Simulation summary

1. VCr8 (I4/mmm), (101) surface: DFT (r2SCAN) surface energy σ 2.6 J m-2
2. Zn$_{5}$AuPt$_{6}$ (100) surface (Immm): DFT (r2SCAN) surface energy σ 1.7 J m-2
3. ordered Cd$_{0.5}$Zn$_{0.5}$Se$_{0.5}$S$_{0.5}$ (11$\bar{2}$0) surface (R3m): DFT (r2SCAN) surface energy σ 0.3 J m-2
4. Sc3RuSi3 (Pnma), (103) surface: DFT (r2SCAN) surface energy σ 1.7 J m-2
5. pyrochlore Zr$_{2}$Gd$_{2}$O$_{7}$ (111) surface: DFT (r2SCAN) (remark: may be polar) surface energy σ 1.5 J m-2
6. Tb$_4$GeSi$_3$ (Pmm2, no. 25), (001) facet: DFT (r2SCAN) surface energy σ 1.0 J m-2
7. La$_{4}$SiO$_{2}$ (11$\bar{2}$0) surface (R$\bar{3}$m): r²SCAN+rVV10 surface energy σ 0.8 J m-2
8. SrLaO$_{4}$ (11$\bar{2}$) surface (Cm): DFT (r2SCAN) (remark: may be polar) surface energy σ 0.6 J m-2
9. Cd2TeS (P-4m2), (001) surface: r²SCAN+rVV10 surface energy σ 0.5 J m-2
10. Zn$_{3}$Ag$_{2}$Ca (10$\bar{1}$0) surface (P6/mmm): DFT (r2SCAN) surface energy σ 0.9 J m-2
11. Sc$_{3}$GeS$_{2}$ (010) surface (Immm): DFT (r2SCAN) surface energy σ 0.8 J m-2
12. La$_{2}$GeS (001) surface (I4$_{1}$/amd): DFT (r2SCAN) surface energy σ 0.6 J m-2
13. TiGeO$_{4}$ (100) surface (Cmmm): DFT (r2SCAN) surface energy σ 0.8 J m-2
14. Ga$_{3}$Pt$_{3}$Mg (2$\bar{1}$$\bar{1}$3) surface (R$\bar{3}$): DFT (r2SCAN) surface energy σ 1.2 J m-2
15. Tb$_{2}$OSeF$_{2}$ (12$\bar{3}$0) surface (P6$_{3}$/m): DFT (r2SCAN) (remark: may be polar) surface energy σ 1.0 J m-2
16. L12 Cu3Au (Pm-3m), (110) surface: DFT (r2SCAN) surface energy σ 1.5 J m-2
17. Ba3Sb2S7 (C2/c), (20-1) surface: r²SCAN+rVV10 surface energy σ 0.5 J m-2
18. In$_{2}$IrLa (112) surface (Cmcm): DFT-PBEsol surface energy σ 1.0 J m-2
19. Pb$_{2}$Pt (211) surface (I4/mcm): DFT (r2SCAN) surface energy σ 0.4 J m-2
20. ZrSrN$_{2}$ (10$\bar{1}$4) surface (R$\bar{3}$m): DFT (r2SCAN) surface energy σ 0.8 J m-2
21. Ga$_{2}$SiTe (112) surface (P$\bar{4}$m2): DFT (r2SCAN) surface energy σ 0.7 J m-2
22. Sn$_{2}$CdBeAs$_{4}$ (112) surface (I$\bar{4}$2m): r²SCAN+rVV10 (remark: may be polar) surface energy σ 0.9 J m-2
23. fcc Co (110) surface: DFT (r2SCAN) surface energy σ 2.8 J m-2 [expt.: Co (Fm-3m): mean surface energy 2.282 J/m² (high temperature, near melting point)]
24. InSe (I4/mmm), (110) surface: DFT (r2SCAN) surface energy σ 0.2 J m-2